Calculated properties

amorphous form of InGaZnO4, O atom (bonded to 1 In, 1 Ga and 1 Zn; 3.51 Å from the defect) at an O vacancy (charge 0; the missing O was bonded to 1 In and 3 Zn; nearest metals In at 1.5 Å, Zn at 2.0 Å, Zn at 2.1 Å, Zn at 2.2 Å and Ga at 3.9 Å)
functional: HSE06 on r2SCAN geometries
remark: such values missed their lab check; a learned potential made the glass
C_Q(¹⁷O): 6.11 MHz

a-Ta2O5 (4.7 OH/nm²), tricarbonyl(trimethylenemethane)ruthenium adsorbed on a full inhibitor layer of aniline (bound by aniline + OH* → C6H6N* + H2O; 3.9 per nm²), slab cell with a surface area of 1.27 nm²
functional: transition-state theory on r2SCAN+rVV10
remark: not checked against measurements; one patch of a glass that a learned potential made; the slab has a lower form; with estimated vibrations
log10 of the molecular desorption rate constant in s⁻¹ at 150 °C: 12.1

polar orthorhombic (Pca21) ZrO2 with S on 6.25% of the anion sites, stress-free Zr32O60S4 cell, monodomain, 1 = long axis, 3 = polarization direction with fluorite as the nonpolar reference
functional: r2SCAN+rVV10
remark: not checked against measurements
d33: -3.2 pm/V
d31: 0.0 pm/V
d32: -6.0 pm/V
d15: -3.6 pm/V
d24: 9.7 pm/V
piezoelectric strain coefficient d33,f of a laterally clamped film, along c: -5.55 pm/V

an adatom of Bi on free-standing monolayer GaSe
functional: HSE06
remark: not checked against measurements
binding energy of the free neutral atom to the sheet (positive if bound): 0.04 eV

H* + RuCl2* → HCl* + RuCl* on Ru/Si-terminated CsCl-type RuSi(110)
functional: optB88-vdW//rev-vdW-DF2
remark: this method puts whole depositions too far uphill
reaction energy for separately adsorbed reactants and products: 1.27 eV

the gas-phase reaction Ga(OMe)3 + NH3 → Ga(NH2)(OMe)2 + MeOH
functional: r2SCAN-D4//PBE0-D3(BJ)
remark: not checked against measurements
298 K reaction enthalpy: 16.0 kJ mol⁻¹

low-cristobalite SiO2(101) with 4.9 single silanol groups per square nanometre, reaction O-Si(nPr)Cl2* + H → O-SiCl2* + C3H8 (ligand's removal by a hydrogen atom; following O-H* + Si(nPr)Cl3 → O-Si(nPr)Cl2* + HCl; the grafted Si is bonded to one O of the surface), lateral cell area of 1.63 nm²
functional: HSE06-D3(BJ)//r2SCAN+rVV10
remark: not checked against measurements
activation barrier from the adsorbed state: 1.12 eV
transition-state energy relative to the separated reactants: 1.14 eV
E_b,rev from an intermediate state: 1.80 eV
energetic span δE, max(E_j − E_i) with state j after state i, desorption included: 1.14 eV

SiF(CH3)3* → SiF(CH3)2* + CH3* on Ru(0001)
functional: RPBE//rev-vdW-DF2
energy of the activated complex relative to the reactant in the gas phase: 1.94 eV

amorphous In-Zn oxide (In:Zn = 1:3), O atom (neighbours Zn at 1.90 Å (which has 4 O), In at 2.12 Å (5 O), Zn at 2.17 Å (5 O), In at 2.18 Å (6 O)), defect-free, quenched sample 3, 1 eV broadening, energy scale calibrated to ZnO's measured peak
functional: r2SCAN with a full core hole
remark: such values missed their lab check; a learned potential made the glass
O K-edge absorption threshold (taken at a cross-section of 0.25 Mb): 531.83 eV
O K-edge XAS centroid (528–548 eV): 538.50 eV
location of the 1st of 3 maxima in the O K-edge absorption cross-section: 534.1 eV
E_peak (O K-edge XAS, 2nd of 3 peaks): 537.8 eV
O K-edge XANES peak position (peak 3 of 3): 541.9 eV

Ta(110) with 4.9 Cl per nm² on its terrace, etch step *TaCl3 + *Cl → TaCl4(g) (the Ta is an adatom, and takes Cl from the terrace), 1.23 nm² cell
functional: RPBE//r2SCAN+rVV10
remark: not checked against measurements; the open-shell product is less sure; the product is barely a minimum
desorption energy of the product molecule: 1.57 eV

gaseous Ag(iPr-fmd), iPr-fmd: N,N'-diisopropylformamidinato
functional: ωB97M-V//PBE0-D3(BJ)
ground-state spin multiplicity, M = 2S + 1: 1

gas-phase dissociative attachment (e + Mo(CO)4(NH3) → CO + Mo(CO)3(NH3)⁻)
functional: ωB97M-V//ωB97X-D3(BJ)
remark: not checked against measurements
thermochemical threshold at 0 K: 0.84 eV

baddeleyite-type hafnium(IV) oxide, pair made of a N interstitial and a H interstitial (N_i–H_i), spin state with total moment 1 μB for defect charge +1 and 0 μB for defect charge 0, metastable form of the defect at charge 0
functional: r2SCAN
remark: one charge is never the lowest (negative U); such energies were too low in their lab check
vertical emission energy for radiative electron capture at charge state +1: 1.76 eV
E_abs for electron photoemission to the conduction band from q = 0 (vertical): 4.40 eV

a-In–Ga–Zn–O with cation ratio In:Ga:Zn = 4:2:3, O atom (bonded to 3 In; 2.63 Å from the defect) at interstitial H (charge -1; as H on metal; nearest metals In at 1.9 Å, In at 2.1 Å, In at 3.0 Å, Zn at 3.3 Å and Ga at 3.6 Å)
functional: r2SCAN
remark: not checked against measurements; a learned potential made the glass; usually not the lowest form at this charge; without the cell's charged background, about 0.2 eV higher per unit of positive charge; with the core hole its sign may differ
initial-state O 1s core-level binding energy shift relative to the O average in the defect-free film: -0.67 eV
initial-state chemical shift of the O 1s XPS binding energy from the same atom's defect-free value: -0.39 eV

the gas-phase reaction Zr(OMe)4(OMe2) → Zr(OMe)4 + Me2O
functional: a collision-limit estimate on ωB97M-V//PBE0-D3(BJ)
remark: not checked against measurements
upper-limit estimate of log10(k_∞ / s⁻¹) at T = 200 °C: 12.1
upper-limit estimate of log10(k_∞ / s⁻¹) at T = 300 °C: 13.0

free-standing fluorite-type CeO2 (Fm-3m) nanosheet with (100) faces and 7 cation layers, without adsorbed species
functional: one-shot HSE06 on r2SCAN+rVV10 orbitals and geometries
remark: not checked against measurements
γ_surf (mean of both faces): 1.5 J/m^2
energy relative to the bulk cubic (fluorite, Fm-3m) phase: 398.2 meV per cation

moly disilicide, surface step with line direction [1-11] on the (110) plane, C11b structure, unreconstructed, one layer high, from the vicinal (2 1 -1) surface with terraces 5.9 Å wide, second lowest-energy edge termination in PBEsol at midway chemical potentials, whose least coordinated atom is Si with 5 neighbours, with 1 more Si atom per period than the crystal and its terraces would have
functional: RPBE on rescaled PBEsol geometries
remark: such dipoles came out smaller than the few measured ones
step dipole per period along the edge (positive values lower the work function): -0.671 D

InMe3 adsorbed on bare Cu2O(111), coverage 0.81 per nm², intact
functional: r2SCAN+rVV10
remark: partly dissociated, with a bond stretched by over 18%; the surface is metastable, as it has a lower form
length of the shortest adsorbate-to-surface In-Cu bond: 2.82 Å
length of the shortest adsorbate-to-surface In-O bond: 2.29 Å
length of the shortest adsorbate-to-surface C-Cu bond: 1.93 Å
largest change in In-C bond length on adsorption: 0.427 Å
largest change in C-H bond length on adsorption: 0.012 Å

SiH2F2 adsorbed on Ni/Si-terminated NiSi(010) (axes b < a < c)
functional: r2SCAN+rVV10//rev-vdW-DF2
remark: the same calculation in rev-vdW-DF2 missed its lab check on binding energies
harmonic free energy of adsorption at 10 Pa and 200 °C: 0.17 eV
harmonic free energy of adsorption at 10 Pa and 300 °C: 0.43 eV
harmonic free energy of adsorption at 10 Pa and 400 °C: 0.68 eV

the reaction H2O* → OH* + H* on Mo(110) precovered with 2.3 (Cp) per nm², 1.75 nm² cell
functional: harmonic transition-state theory on r2SCAN+rVV10//rev-vdW-DF2
remark: the same calculation in rev-vdW-DF2 missed its lab check on clean surfaces' barriers; any barrier to entering the layer is left out
log10 of the reactive sticking coefficient at 300 °C, neglecting site blocking by the layer: 0.0

a-TiO2 (4.1 OH/nm²), ethanol adsorbed, slab cell with a surface area of 1.46 nm²
functional: r2SCAN+rVV10
remark: not checked against measurements; one patch of a glass that a learned potential made
E_ads of the molecule (negative = bound): -1.24 eV

EtOH adsorbed on hydroxylated bixbyite Y2O3(111), with 3.1 bridging OH per nm², coverage 0.52 per nm², reacted: split into C2H5O (on Y) and H (on O), 1 O-H bond opened
functional: HSE06-D3//r2SCAN+rVV10
remark: not checked against measurements; other products may be lower
reaction energy for chemisorption from the gas, with reaction at the surface (negative = exothermic): -1.59 eV

a free-standing (111) film of 5 cation layers cut from polar orthorhombic (Pca21) ZrO2, polar axis c, with 2 H2O taken up on each face and 1 × (H⁺ taken off on the positive face and H⁺ added on the negative face) per 46 Å² cell
functional: r2SCAN+rVV10
remark: not checked against measurements
polar displacement at the film centre normalised to bulk, projected on the bulk polarisation direction: 105 %
size of the in-plane polar shift between the cation and anion sublattices in the middle of the film: 0.242 Å
out-of-plane cation displacement relative to the anions at the slab centre (towards the positive face): 0.182 Å

β-Si3N4(0001) with 6.0 NH2 and 6.0 NH per nm², reaction N-MoCl4* + N2H4 → N-MoCl3(NHNH2)* + HCl (co-reactant's ligand exchange; following N-H* + MoCl5 → N-MoCl4* + HCl; the grafted Mo is bonded to one N of the surface; one surface proton has also moved), 1.50 nm² cell
functional: ωB97M-V//r2SCAN+rVV10
remark: r2SCAN+rVV10 missed its lab check on barriers; a lower path may exist; the saddle may be that of another motion
activation barrier from the adsorbed state: 1.21 eV
transition-state energy relative to the separated reactants: 0.22 eV
E_b,rev from an intermediate state: 0.77 eV
energetic span δE, max(E_j − E_i) with state j after state i, desorption included: 1.58 eV

dissociation of Ru(CO)2(PH3)⁺ into Ru(CO)(PH3)⁺ and CO in the gas phase
functional: ωB97M-V//ωB97X-D3(BJ)
remark: not checked against measurements; unsure, as CCSD(T) disagrees
reaction energy for dissociation at 0 K: 1.58 eV

a-In–Ga–Zn–O with cation ratio In:Ga:Zn = 1:1:4, Zn atom (bonded to 5 O at 1.94 to 2.21 Å), quenched sample no. 3, free of defects
functional: HSE06 on r2SCAN geometries
remark: such values missed their lab check; a learned potential made the glass
C_Q(⁶⁷Zn): 18.4 MHz

In-Ga-O in the amorphous phase (In:Ga at. ratio 1:2), O atom (bonded to 1 In and 2 Ga; 3.19 Å from the defect) at an O vacancy (charge +2; the missing O was bonded to 1 In and 2 Ga; nearest metals Ga at 2.1 Å, In at 2.1 Å, Ga at 2.2 Å, Ga at 2.6 Å and Ga at 3.4 Å)
functional: r2SCAN
remark: not checked against measurements; a learned potential made the glass; includes a lasting rearrangement of the glass; without the cell's charged background, about 0.2 eV higher per unit of positive charge; with the core hole its sign may differ
initial-state O 1s core-level binding energy shift relative to the O average in the defect-free film: 0.04 eV
initial-state chemical shift of the O 1s XPS binding energy from the same atom's defect-free value: 0.14 eV

cyclo[CH2CH2CH2CH2CHCH](ads) on Mo5Si3(110), Si-terminated
functional: detailed balance with unit sticking on rev-vdW-DF2
remark: this method missed its lab check on binding energies
log10 of the rate constant for desorption in s⁻¹ at 200 °C: 3.2
log10 of the rate constant for desorption in s⁻¹ at 300 °C: 5.7
log10 of the rate constant for desorption in s⁻¹ at 400 °C: 7.5

single Ir adatom on Ir(110)-(1×2), with missing rows
functional: r2SCAN+rVV10
nearest Ir neighbor distance in the transition-state geometry of the most favorable hop: 2.39 Å
saddle-point height over the outermost atom of the clean surface, lowest-energy hopping path: 0.04 Å
q_Bader at the saddle point of the easiest hop: -0.01 e
magnitude of the adatom's Hirshfeld magnetic moment (spin only) at the easiest hop's transition state: 0.42 μ_B

Cu(111) (clean surface), O atom (in O2; bonded to O, and to Cu of the surface) of reacted O3 (split into O2 (on Cu) and O (on Cu)), surface coverage 1.14 nm⁻²
functional: RPBE ΔSCF on r2SCAN+rVV10 geometries
remark: other products may be lower
O 1s XPS peak position on a Fermi-referenced binding-energy scale calibrated with one measured line: 529.97 eV

diamond cubic elemental silicon, pair made of substitutional Zn and substitutional Zn (Zn_Si–Zn_Si), paramagnetic S = 1/2 center, net charge +1, roughly C2h geometry
functional: PBEsol on HSE06 geometries
remark: probably depends on the cell's size; sensitive to the k-mesh
total spin population on the Si atoms: 0.91 electrons
total spin population on the Zn atoms: 0.09 electrons

amorphous In-Ga-Zn oxide (In:Ga:Zn = 2:1:3), Zn atom (bonded to 4 O; 3.91 Å from the defect) at an O vacancy holding one H (charge -1; as H on metal; the missing O was bonded to 1 In, 2 Ga and 1 Zn; nearest metals Ga at 1.3 Å, In at 1.7 Å, Zn at 2.7 Å, Ga at 3.1 Å and Zn at 3.3 Å)
functional: LAK on r2SCAN geometries
remark: such values missed their lab check; a learned potential made the glass; metals trap two of the electrons, and in HSE06 such forms are almost never as stable as charge +1
C_Q(⁶⁷Zn): 38.9 MHz